With HSE, we obtain for tetragonal Mn2SiO4 [I-42d] an E_g (HSE06) of 4.02 eV.
Calculations on cubic MnCoRuSb [F-43m] with r²SCAN yield an atomic volume of 14 A^3/atom.
Calculations on MgCrO2 [Pmna] with r2SCAN+U yield a formation energy per atom of -2.2 eV atom⁻¹.
Calculations on tetragonal TmB2C2 [P4/mbm] with GGA-PBE (remark: 4f moments left out) yield a net spin moment of 0.0 Bohr magnetons per atom.
Calculations on orthorhombic Ni5P [Cmcm] with GGA-PBE yield a formation energy per atom of -0.3 eV atom⁻¹.
With r²SCAN, we obtain for H2SiO2 [P6122] a calculated smallest direct gap of 7.70 eV.
With r2SCAN+rVV10, we obtain for monoclinic LiIrF4 [P2_1/c] a formation energy per atom of -2.1 eV atom⁻¹.
With r2SCAN+U, we obtain for monoclinic ordered W0.5Mo0.5F3 [P2/c] a maximum local magnetic moment of 1.75 μB, a spontaneous magnetization of 0.00 T and a magnetic energy difference ΔE = E_other − E_FM (lowest-energy other order) of -12.1 meV per magnetic atom.
Calculations on La2MgVO6 [P21/c] with r2SCAN+U yield a net spin moment of 0.1 Bohr magnetons per atom.
Calculations on tetragonal Na2PdS6 [I4/m] with HSE yield a calculated smallest direct gap of 2.25 eV.
Calculations on tetragonal KNb4O6 [P4/mmm] with r²SCAN yield a net spin moment of 0.0 Bohr magnetons per atom.
With r²SCAN, we obtain for Ni2MnGe [I4/mmm] an atomic volume of 12 A^3/atom.